Computed values

| formula | case | method | remark | result |
|---|---|---|---|---|
| V_O defect in amorphous In-Ga oxide, In/Ga = 2/1 | simulation cell of 180 atoms, sample ID 3 | DD-PBE0 + transition-state theory with r2SCAN prefactors | a learned potential made the glass; not checked against measurements | log10 D (cm²/s) at 100 °C, q = +2 -17.7; log10 D (cm²/s) at 200 °C, q = +2 -13.9; log10 D (cm²/s) at 300 °C, q = +2 -11.5; log10 D (cm²/s) at 400 °C, q = +2 -9.8 |
| wurtzite AlN alloyed with Li and Si at 8.33% and 16.7% of the cation sites, respectively | no applied stress, one SQS realization with cell contents Al₃₆Si₈Li₄N₄₈ | r2SCAN | not checked against measurements | unit-cell parameter a 3.087 angstrom; cell length c 4.955 angstrom |
| bare Cu(111) | reaction [C4H9S]* + TaCl5 → Cl* + [C4H9S]TaCl4 at a full inhibitor layer of butanethiol (bound by BuSH → C4H9S* + ½ H2; 6.1 per nm²), less one molecule per cell,, 1.48 nm² cell, gas at 10 Pa | transition-state theory on r2SCAN+rVV10 | not checked against measurements; from a constrained structure, not a true saddle; the top may be a constrained point on the way into the layer; with estimated vibrations | Arrhenius activation energy referenced to the adsorbed state at 400 °C 1.00 eV; log10 of the attempt frequency for reaction from the adsorbed state in s⁻¹ at 400 °C 12.2; base-10 logarithm of the unimolecular rate constant from the adsorbed state in s⁻¹ at 400 °C 4.7; log10 of the reactive sticking probability at 400 °C -7.4 |
| a free-standing (001) film of 6 cation layers cut from polar orthorhombic (Pca21) Hf0.5Zr0.5O2 | polar axis c, Hf and Zr in alternate planes, with 1 × (OH⁻ added on the positive face and H⁺ added on the negative face) per 26 Å² cell | HSE06 on r2SCAN+rVV10 geometries | not checked against measurements; sensitive to the arrangement of H | E_vac at the face with positive polarisation charge referenced to E_vac at the face with negative polarisation charge 0.19 eV |
| amorphous Al₂O₃ film surface with an areal OH density of 7.2/nm² | reaction O-H* + MoO2Cl2 → O-MoO2Cl* + HCl at a full inhibitor layer of butylphosphonic acid (bound by BuPO3H2 + OH* → PC4H10O3* + H2O; 5.4 per nm²), 1.11 nm² slab cell, gas phase at 10 Pa | transition-state theory on r2SCAN+rVV10 | not checked against measurements; from a constrained structure, not a true saddle; one patch of a glass that a learned potential made; the final products' energy is unknown; the reference layer relaxed to a lower form; the slab has a lower form; with estimated vibrations | log10 of the net rate per site in s⁻¹ at 250 °C, ignoring competing reactions -50.1; log10 of the net rate per site in s⁻¹ at 400 °C, ignoring competing reactions -39.0; log10 of the net rate per site in s⁻¹ at 550 °C, ignoring competing reactions -31.9 |
| wurtzite AlN with Y on 8.33% of the cation sites | (0001) film at -2% biaxial strain, one quasi-random Al44Y4N48 cell | LDA | not checked against measurements | ε11^S (static, ⊥ c) 8.56; static relative permittivity εr along c at constant strain 10.16 |
| SiH₃N(C(CH₃)(NCH(CH₃)₂))(CH(CH₃)₂)(ads) on Si-term. NiSi₂(111) | - | detailed balance with unit sticking on optB88-vdW//rev-vdW-DF2 | the same calculation in rev-vdW-DF2 missed its lab check on binding energies | common logarithm of the desorption rate coefficient k_des in s⁻¹ at 200 °C 9.8; common logarithm of the desorption rate coefficient k_des in s⁻¹ at 300 °C 11.2; common logarithm of the desorption rate coefficient k_des in s⁻¹ at 400 °C 12.2 |
| a-InGaZnO₄ (cooling rate 270 K/ps) | Zn atom (bonded to 4 O; 3.11 Å from the defect) at an O vacancy holding two H (charge +2; as one H on metal and a hydroxyl; the missing O was bonded to 2 In and 2 Zn; nearest metals Zn at 1.7 Å, Zn at 1.9 Å, In at 2.9 Å, In at 3.4 Å and Ga at 3.5 Å) | r2SCAN | not checked against measurements; a learned potential made the glass; includes a lasting rearrangement of the glass; without the cell's charged background, about 0.2 eV higher per unit of positive charge; with the core hole its sign may differ | ΔEB(Zn 1s, initial state) with respect to the pristine-film Zn average -0.01 eV; Zn 1s binding energy shift in the initial-state approximation, relative to the same atom without the defect -0.07 eV |